First-principles data

Crystal  Space group  Functional  Remark  Conduction-band effective mass [m_e]
KTlPb₂Br₆  R3, rhombohedral  DFT (PBEsol)  -  0.70
Al₅Bi₂AsSe₃  Pmm2, orthorhombic  DFT (PBEsol)  -  0.12
Al3BN2P2  P-4m2  DFT (r2SCAN)  doubtful  0.37
P4SeS  P-1  r2SCAN+rVV10  doubtful  0.25
K₂GeBr₄  C2/m, monoclinic  DFT (r2SCAN)  doubtful  0.60
B₂CTe  I4̄2d, tetragonal  hybrid DFT (HSE06)  -  0.26
ScInAu₂O₆  P2/m, monoclinic  DFT (PBEsol)  -  2.59
Sr₄SbCl₅  Immm, orthorhombic  DFT (PBEsol)  doubtful  0.38
CsRbH₂Te₂  Pm, monoclinic  hybrid DFT (HSE06)  -  0.38
Zn3HfTi2N6  C2/m  LAK  -  0.77
Cs3SO4F  P-43m  DFT (r2SCAN)  -  0.47
Cu₂ZnSiS₂Te₂  C2, monoclinic  DFT (r2SCAN)  -  0.17